[r2SCAN] Mo in Im-3m, Ru-N pair (Ru on Mo's site and interstitial N), 108-site supercell, 3.55 Å apart, sharing 2 host neighbours, N beside 6 Mo: shortest N-Mo interatomic distance = 1.94 angstrom